| Formula | Case | Functional | Remark | Total electron-impact ionization cross section at 10 eV [Å²] | Total electron-impact ionization cross section at 12 eV [Å²] | Total electron-impact ionization cross section at 15 eV [Å²] | Total electron-impact ionization cross section at 20 eV [Å²] | Total electron-impact ionization cross section at 30 eV [Å²] | Total electron-impact ionization cross section at 50 eV [Å²] |
|---|---|---|---|---|---|---|---|---|---|
| gaseous Ta(SiH3)Cl4 | name: tetrachloro(silyl)tantalum | binary-encounter-Bethe (BEB) theory on Hartree-Fock orbitals with an ωB97M-V threshold | not checked against measurements; Hartree-Fock's electronic state may differ from DFT's | 0.0631 | 0.405 | 2.03 | 7.10 | 13.8 | 18.9 |